First-principles data

hybrid DFT (HSE06) run on KCd2InTe2Se2 (space group Fmm2) (remark: doubtful: the cell and its end members may not have kept one structure) finished: mixing enthalpy with respect to I-42m KCd2InSe4 and I-42m KCd2InTe4 = -1.374 meV atom⁻¹